crystal  symmetry  method  E_f [eV atom⁻¹]
Pt15OsB16  Cm  DFT (r2SCAN)  -0.16
V8Ca7NaO16  C2/m  hybrid DFT (HSE06)  -2.68
Ca3Pt2Al  Fd-3m  DFT (r2SCAN)  -0.76
Bi2La4Te  I4/mmm  r2SCAN+rVV10  -1.30
Al31TlGe16Te16  P2  HSEsol  -0.25
NdCu9Sn4  I4/mcm  DFT (r2SCAN)  -0.16
RbHgNO3Br2  P63/mmc  r2SCAN+rVV10  -0.85
Sn3NiCa  Cmmm  DFT (r2SCAN)  -0.41
Pt11TiS24  R-3  rev-vdW-DF2  -0.47
ordered CuIn0.5Ga0.5O2  P-3m1  DFT (r2SCAN)  -1.36
Ni(NO3)2·2H2O  P21/c  r2SCAN+U+rVV10  -0.81
Sn2PbAs2  R-3m  r2SCAN+rVV10  -0.10
Cu3NbO4  Pnma  DFT (r2SCAN)  -1.44
AgHf2  I4/mcm  r2SCAN+rVV10  0.11
CuBaS3  P21  r2SCANh  -1.07
ZrAsTe  Immm  DFT (r2SCAN)  -1.02
Pd2LiSb2  C2/m  DFT (r2SCAN)  -0.51
Sn3SiO5  Cc  DFT (r2SCAN)  -1.85
RuGd3O7  Cmc21  DFT (r2SCAN)  -2.96
ordered Cd0.2Zn0.8Te0.8S0.2  Imm2  DFT (r2SCAN)  -0.62
OsNiBa2O6  P-3m1  DFT (r2SCAN)  -2.07
Na4ZrS4  P42/nmc  r2SCAN+rVV10  -1.48
Cu2Tl2GeTe4  Fmm2  DFT (r2SCAN)  -0.19
Al35GaAs36  P-3m1  DFT (r2SCAN)  -0.30